{"compound": "Mn2BrF3", "space_group": "P-3m1, no. 164", "method": "r2SCAN+U+rVV10", "formation energy [eV/atom]": -2.43}
{"compound": "C18H18N4O4", "space_group": "P-1, no. 2", "method": "r2SCAN+rVV10", "formation energy [eV/atom]": -0.06}
{"compound": "Sc2P", "space_group": "P4/nmm, no. 129", "method": "DFT-r2SCAN", "formation energy [eV/atom]": -1.15}
{"compound": "Rb2Ga2O(BO3)2", "space_group": "P2_1/c, no. 14", "method": "DFT-r2SCAN", "formation energy [eV/atom]": -2.33}
{"compound": "Cs2RuI2F4", "space_group": "C2/m", "method": "r2SCAN+rVV10", "formation energy [eV/atom]": -2.01}
{"compound": "LiPaPd2As2", "space_group": "P-3m1, no. 164", "method": "DFT-r2SCAN", "formation energy [eV/atom]": -0.88}
{"compound": "CaMg2MnSe4", "space_group": "I4/mmm", "method": "DFT-r2SCAN", "formation energy [eV/atom]": -1.50}
{"compound": "Ni2MnPtO8", "space_group": "P2/m, no. 10", "method": "r2SCAN+U", "formation energy [eV/atom]": -0.95}
{"compound": "SrMgBi2", "space_group": "P4/nmm, no. 129", "method": "r2SCAN+rVV10", "formation energy [eV/atom]": -0.73}
{"compound": "Cu3FeCr8Se16", "space_group": "P-4m2, no. 115", "method": "DFT-r2SCAN", "formation energy [eV/atom]": -0.72}
{"compound": "Ba11P10", "space_group": "I4/mmm, no. 139", "method": "r2SCAN+rVV10", "formation energy [eV/atom]": -1.20}
{"compound": "Rb2Zn2Te3", "space_group": "C2/m, no. 12", "method": "r2SCAN+rVV10", "formation energy [eV/atom]": -0.83}
{"compound": "SrRhCu", "space_group": "C2/m, no. 12", "method": "DFT-r2SCAN", "formation energy [eV/atom]": -0.15}
{"compound": "MoPd2Ag", "space_group": "P4/mmm", "method": "DFT-r2SCAN", "formation energy [eV/atom]": -0.05}
{"compound": "K3MgTi7O16", "space_group": "P1, no. 1", "method": "r2SCAN+U", "formation energy [eV/atom]": -3.11}
{"compound": "C3H5BrN2O", "space_group": "P2_1/c, no. 14", "method": "r2SCAN+rVV10", "formation energy [eV/atom]": -0.19}
{"compound": "BiPtTe", "space_group": "Pmn21", "method": "r2SCAN+rVV10", "formation energy [eV/atom]": -0.35}
{"compound": "Pb6Se5S", "space_group": "C2/m, no. 12", "method": "r2SCAN+rVV10", "formation energy [eV/atom]": -0.67}
{"compound": "Ac3AgSiS7", "space_group": "P63", "method": "DFT-r2SCAN", "formation energy [eV/atom]": -1.90}
{"compound": "C14H6Dy2K2O18", "space_group": "P-1", "method": "r2SCAN+rVV10", "formation energy [eV/atom]": -1.41}
{"compound": "CrZnAl2", "space_group": "P4/mmm, no. 123", "method": "DFT-r2SCAN", "formation energy [eV/atom]": -0.13}
{"compound": "Sr8AuN4", "space_group": "R-3m, no. 166", "method": "r2SCAN+rVV10", "formation energy [eV/atom]": -0.74}
{"compound": "Ca3NiSi3", "space_group": "C2/m, no. 12", "method": "DFT-r2SCAN", "formation energy [eV/atom]": -0.56}
{"compound": "Na2LiNpO4", "space_group": "P2/m, no. 10", "method": "r2SCAN+U", "formation energy [eV/atom]": -2.56}
{"compound": "AcNiPuO6", "space_group": "P312, no. 149", "method": "r2SCAN+U", "formation energy [eV/atom]": -2.62}
{"compound": "C15H12CdN4O4", "space_group": "P-1, no. 2", "method": "r2SCAN+rVV10", "formation energy [eV/atom]": -0.25}
{"compound": "MoIr5", "space_group": "P-62m, no. 189", "method": "DFT-r2SCAN", "formation energy [eV/atom]": -0.20}
{"compound": "La2CoGaBi", "space_group": "P4/mmm", "method": "r2SCAN+rVV10", "formation energy [eV/atom]": -0.67}
{"compound": "TaNbCrMn", "space_group": "F-43m", "method": "DFT-r2SCAN", "formation energy [eV/atom]": 0.04}
{"compound": "CaNi5", "space_group": "P6/mmm, no. 191", "method": "DFT-r2SCAN", "formation energy [eV/atom]": -0.08}
{"compound": "Na3PaNp2Se6", "space_group": "C2/m", "method": "r2SCAN+rVV10", "formation energy [eV/atom]": -1.65}
{"compound": "Fr2TlF3", "space_group": "Cmcm, no. 63", "method": "DFT-r2SCAN", "formation energy [eV/atom]": -2.48}